Computed values

When (111)-oriented polar orthorhombic HfO2 (space group Pca2_1) between short-circuited (0001)-oriented ruthenium electrodes (6 cation planes thick, hcp Ru strained to fit the film, abrupt single-domain model, polarization counted from cubic fluorite, polarized from bottom to top, with one O vacancy just under cation plane 3 from the bottom (by its place in the cubic fluorite), on a site that is fourfold in the bulk, one per 45 Å², neutral cell, planes counted from the interface that the polarization points away from) is calculated with r2SCAN+rVV10 (remark: not checked against measurements), the out-of-plane polar cation–anion displacement δz in cation plane 1 is 0.15 angstrom, the out-of-plane polar cation–anion displacement δz in cation plane 2 is 0.17 angstrom, the out-of-plane polar cation–anion displacement δz in cation plane 3 is 0.20 angstrom, the out-of-plane polar cation–anion displacement δz in cation plane 4 is 0.18 angstrom, the out-of-plane polar cation–anion displacement δz in cation plane 5 is 0.18 angstrom and the out-of-plane polar cation–anion displacement δz in cation plane 6 is 0.23 angstrom.